DFT results

K4ZnAsP (space group R3m), Li on the Zn site, on 1 of 4 sublattice sites / GGA-PBEsol / ΔE$_{sub}$: 1.02 eV
NbC (space group I4/mmm), titanium replacing niobium (TiNb), -0.8% biaxial strain in the (001) plane, 1/16 doping / rev-vdW-DF2 (remark: doubtful: it includes the strain energy of another functional's geometry) / ΔE$_{sub}$: -0.95 eV
Si$_3$CGe$_2$ (space group I$\bar{4}$m2), boron replacing carbon (BC), 1 of 5 replaced / GGA-PBE (remark: doubtful: it includes the strain energy of another functional's geometry) / ΔE$_{sub}$: -1.03 eV
Cs2AgBiCl6 double perovskite (space group Fm-3m), Ti substituting for Bi, 1 in 4 / GGA-PBE / ΔE$_{sub}$: -2.02 eV
AlGa$_2$Sb$_3$ (space group I$\bar{4}$m2), zinc replacing gallium (ZnGa), -1% biaxial strain in the (001) plane, 1/10 doping / SevenNet-0 (machine-learned potential) / ΔE$_{sub}$: 0.00 eV
Sr3P4 (space group Cc), Si substituting for P (8-fold site), 1 in 16 / r²SCAN+D3(BJ) (remark: doubtful: it includes the strain energy of another functional's geometry) / ΔE$_{sub}$: 1.29 eV
Sn2SiGe3 (space group P3m1), Ga substituting for Sn (next to 4 Ge), 1 in 8 / DFT-LDA (remark: doubtful: it includes the strain energy of another functional's geometry) / ΔE$_{sub}$: -0.16 eV
Cd$_4$Se$_3$Te (space group P4/mmm), antimony replacing tellurium (SbTe), 1 of 4 replaced / GGA-PBEsol (remark: doubtful) / ΔE$_{sub}$: 0.98 eV
D024 Pt$_3$Hf, yttrium replacing hafnium (YHf) (site 1 of 2), 1 of 8 replaced / r²SCAN / ΔE$_{sub}$: 0.24 eV
Ti3Ta2Si3 (space group Ama2), Sb substituting for Si (site 3 of 3), 1 in 12 / r²SCAN / ΔE$_{sub}$: 1.53 eV
TiO2 (space group Pnma), Br substituting for O (2-fold site), 1 in 16 / r²SCAN (remark: doubtful: it includes the strain energy of another functional's geometry) / ΔE$_{sub}$: 3.30 eV
Ga2In3As5 (space group Cm), Zn substituting for In (site 3 of 3), 1 in 9 / r²SCAN (remark: doubtful) / ΔE$_{sub}$: 0.51 eV